{"formula": "triclinic ordered Mg0.8Zn0.2S0.8Se0.2", "sg": "P1", "xc": "DFT-PBEsol", "formation energy [eV per atom]": -1.3}
{"formula": "tetragonal Mg4RuZn3", "sg": "P4/mmm", "xc": "BEEF-vdW", "formation energy [eV per atom]": -0.1}